Within PBE0@PBE, a sheet of GeSn2S3Se3 (space group Cm) (1 layer) is found to have a calculated band gap of 1.96 eV. Within DFT-LDA, the lead zirconium titanium oxide Pb₂ZrTiO₆ (space group Imm2) is found to have a calculated band gap of 2.25 eV. the tantalum niobium vanadium oxide Ta₂NbVO₁₀ (space group Pm) was studied in HSE06 hybrid DFT, where its calculated band gap equals 1.97 eV. SnPbSe2 (space group P4/mmm) was studied in SCAN, where its calculated band gap equals 0.00 eV.